Crystal; Space group; Functional; Result
filled skutterudite Pt₄ThGe₁₂; -; r²SCAN; "N_6d(E_F) of Th in states/(eV·Th atom) 0.30; N_5f(E_F) of Th in states/(eV·Th atom) 0.41; N_5d(E_F) of Pt in states/(eV·Pt atom) 0.12; N_4s(E_F) of Ge in states/(eV·Ge atom) 0.029; N_4p(E_F) of Ge in states/(eV·Ge atom) 0.43"
Mn₇CaO₁₂; Im3̄; r2SCAN+U; "N_3d(E_F) of Ca in states/(eV·Ca atom) 0.005; N_3d(E_F) of Mn in states/(eV·Mn atom) 0.18; N_2p(E_F) of O in states/(eV·O atom) 0.079"
AlPt₂Sr₂; Immm; r²SCAN; "N_4d(E_F) of Sr in states/(eV·Sr atom) 0.30; N_5d(E_F) of Pt in states/(eV·Pt atom) 0.16; N_3p(E_F) of Al in states/(eV·Al atom) 0.59"
Rh₆TiSc₅; Cmmm; r²SCAN; "N_3d(E_F) of Sc in states/(eV·Sc atom) 0.33; N_3d(E_F) of Ti in states/(eV·Ti atom) 0.99; N_4d(E_F) of Rh in states/(eV·Rh atom) 0.43"
Mg2Ru5AlP2; P4/mbm; r²SCAN; "N_4d(E_F) of Ru in states/(eV·Ru atom) 0.93; N_3p(E_F) of Al in states/(eV·Al atom) 0.16; N_3p(E_F) of P in states/(eV·P atom) 0.099"
Pt₃Rh₃Np₂; Pmmm; r²SCAN; "N_6d(E_F) of Np in states/(eV·Np atom) 0.25; N_5f(E_F) of Np in states/(eV·Np atom) 0.61; N_4d(E_F) of Rh in states/(eV·Rh atom) 1.25; N_5d(E_F) of Pt in states/(eV·Pt atom) 0.68"
AlGaCu₂Pd₂Ti₂; P4̄m2; r²SCAN; "N_3d(E_F) of Ti in states/(eV·Ti atom) 1.05; N_4d(E_F) of Pd in states/(eV·Pd atom) 0.17; N_3d(E_F) of Cu in states/(eV·Cu atom) 0.16; N_4s(E_F) of Ga in states/(eV·Ga atom) 0.014; N_4p(E_F) of Ga in states/(eV·Ga atom) 0.21; N_3p(E_F) of Al in states/(eV·Al atom) 0.26"
Mo₆ScS₈; R3̄; r²SCAN; "N_3d(E_F) of Sc in states/(eV·Sc atom) 0.21; N_4d(E_F) of Mo in states/(eV·Mo atom) 0.54; N_3p(E_F) of S in states/(eV·S atom) 0.15"
IrNi₃Mg₂Si₄; P4̄m2; r²SCAN; "N_3d(E_F) of Ni in states/(eV·Ni atom) 0.30; N_5d(E_F) of Ir in states/(eV·Ir atom) 0.30; N_3p(E_F) of Si in states/(eV·Si atom) 0.32"
In₄Y₅; P6₃/mcm; r²SCAN; "N_4d(E_F) of Y in states/(eV·Y atom) 0.77; N_5s(E_F) of In in states/(eV·In atom) 0.016; N_5p(E_F) of In in states/(eV·In atom) 0.27"
ZnPdCaBa; R3m; r2SCAN+rVV10; "N_5d(E_F) of Ba in states/(eV·Ba atom) 0.77; N_3d(E_F) of Ca in states/(eV·Ca atom) 0.43; N_4d(E_F) of Pd in states/(eV·Pd atom) 0.10; N_3d(E_F) of Zn in states/(eV·Zn atom) 0.005"
Rh₂MgLa₂; P4/mbm; r²SCAN; "N_5d(E_F) of La in states/(eV·La atom) 0.28; N_4f(E_F) of La in states/(eV·La atom) 0.032; N_4d(E_F) of Rh in states/(eV·Rh atom) 0.17"